DFT results

| crystal | symmetry | system | functional | separation of the tantalum–oxygen neighbours most extended by the load at 0% applied tensile strain [Å] | separation of the tantalum–oxygen neighbours most extended by the load at 1% applied tensile strain [Å] | separation of the tantalum–oxygen neighbours most extended by the load at 2.5% applied tensile strain [Å] | separation of the tantalum–oxygen neighbours most extended by the load at 5% applied tensile strain [Å] | separation of the tantalum–oxygen neighbours most extended by the load at 7.5% applied tensile strain [Å] | separation of the tantalum–oxygen neighbours most extended by the load at 10% applied tensile strain [Å] |
|---|---|---|---|---|---|---|---|---|---|
| lithium tantalate | R3c | LiNbO3 structure, under uniaxial tensile stress along [0001] | r²SCAN | 2.068 | 2.075 | 2.087 | 2.112 | 2.143 | 2.180 |